Computed values

Hf2 Mo1 O8 W1 (Cmmm) by PET-OMat-S (machine-learned potential) (remark: without LO-TO splitting) -> ω_max(Γ) 782 cm-1